## O(2×2)/Ru(0001) surface with hcp-site O at 1/4 ML coverage, surface Ru atom (bonded to 9 Ru, and to Si of the adsorbate; 1.2 Å below the adsorbate-free surface's top heavy atom) beside reacted SiMeCl3 (split into CH3ClSi (on O and Ru) and 2 × Cl (on Ru)), coverage 0.99 per nm²
r2SCAN+rVV10 results
remark: other products may be lower
minimum Ru–Ru bond length: 2.54 Å
longest Ru–Ru bond length: 2.79 Å
r(Ru_surf–Si_ads): 2.34 Å